Computed values

compound  space group  case  theory  remark  result
BaPdInSn2  I4mm  (100) surface, 4.8 Å film  HISS  -  work function 3.68 eV
Y2IrGa3  P6_3/mmc  germanium atom occupying a gallium lattice site, 1 in 18  GGA-PBEsol  -  substitution energy 0.34 eV
Pt4CuAl3  Fmmm  (100) surface, 9.9 Å film  r²SCAN  -  work function 4.93 eV
GeS (germanium monosulfide)  -  neutral germanium vacancy in a sheet, 32-atom cell, Ge-rich  SevenNet-l3i5 (machine-learned potential)  -  defect formation energy 0.70 eV
MgSnAt4  C2/m  nanosheet, 1 layer  r2SCAN+D3(BJ)  -  ionization energy 5.39 eV
Zr4ZnN3  P6_3/mmc  nickel atom occupying a zinc lattice site, 1 in 6  BEEF-vdW  doubtful: it includes the strain energy of another functional's geometry  substitution energy 0.63 eV
Sc3AsTe2  C2/c  -  optB88-vdW  doubtful: it includes the strain energy of another functional's geometry  energy of formation -1.29 eV/atom
V15Ru  Pm-3m  neutral vanadium vacancy (site 3 of 4), 32-atom cell, Ru-rich  GGA-PBEsol  -  defect formation energy 2.79 eV
LuLi4Ag  P6/mmm  -  r²SCAN  doubtful: the cell and its end members may not have kept one structure  energy of mixing from LuAg5 and LuLi5 in the C2/m structure -47.76 meV/atom
PdAuAl4  P4/mmm  -  optB88-vdW  -  theoretical band gap 0.00 eV
Zr4InC2Se  P-6m2  Hf substituting for Zr (site 2 of 2), 1 in 16  TM  -  density of states within about 0.4 eV of the Fermi level 0.252 states/eV per atom
IrZn8  I4/mmm  (100) surface, 16.3 Å film  HISS  -  theoretical band gap 0.00 eV
BaPd8P2  C2/m  (001) surface, 15.0 Å film  GGA-PBEsol  -  surface energy 1.38 J/m2
Fr2BiF6  P-3m1  -  GGA-PBEsol  -  bulk modulus 20 GPa
AuSn2Sb  R-3m  (11-20) surface, 4.2 Å film  GGA-PBEsol  -  theoretical band gap 0.00 eV
MgHfZn  P4/nmm  (100) surface, 8.0 Å film  optB88-vdW  -  density of states within about 0.2 eV of the Fermi level 0.671 states/eV per atom